First-principles data

Compound	Space group	Case	Method	Remark	Result
Ca2NH	Fd-3m, No. 227	conduction electrons	HSE06+SOC	-	maximum power factor divided by relaxation time at 300 K 4.9 ×10¹⁰ W/(m K² s); maximum power factor divided by relaxation time at 600 K 16 ×10¹⁰ W/(m K² s); maximum power factor divided by relaxation time at 900 K 27 ×10¹⁰ W/(m K² s)
PdNi3Ti2HfAs4	Pm, No. 6	conduction electrons	r²SCAN+SOC	The undoped crystal's own electrons and holes change the coefficient by 10 μV/K or more up to 10²¹ per cm³ at 300 K, up to 10²¹ at 600 K and up to 10²¹ at 900 K, and the second set's often at heavier doping and lower temperature too. Those values hang on the overlap, and on giving electrons and holes the same relaxation time. r2SCAN can close a real gap. HSE06 gives these bands no gap	maximum power factor divided by relaxation time at 300 K 9.1 ×10¹⁰ W/(m K² s); maximum power factor divided by relaxation time at 600 K 8.5 ×10¹⁰ W/(m K² s); maximum power factor divided by relaxation time at 900 K 3.6 ×10¹⁰ W/(m K² s)
Ca2ZrSnO6	R3	holes	r²SCAN+SOC	The holes are so heavy that they may hop rather than move in bands, which the calculation assumes	maximum power factor divided by relaxation time at 300 K 22 ×10¹⁰ W/(m K² s); maximum power factor divided by relaxation time at 600 K 24 ×10¹⁰ W/(m K² s); maximum power factor divided by relaxation time at 900 K 27 ×10¹⁰ W/(m K² s)
PdSi3P2	P1	electrons	r²SCAN+SOC	The undoped crystal's own electrons and holes change the coefficient by 10 μV/K or more up to 10¹⁸ per cm³ at 300 K, up to 10¹⁹ at 600 K and up to 10²⁰ at 900 K, and the second set's often at heavier doping and lower temperature too. Those values hang on the gap, and on giving electrons and holes the same relaxation time. r2SCAN usually makes a gap too narrow. HSE06 gives these bands a gap of 0.35 eV	(S²σ/τ)_max at T = 300 K subject to abs(S) ≥ 100 μV/K 3.4 ×10¹⁰ W/(m K² s); (S²σ/τ)_max at T = 600 K subject to abs(S) ≥ 100 μV/K 11 ×10¹⁰ W/(m K² s)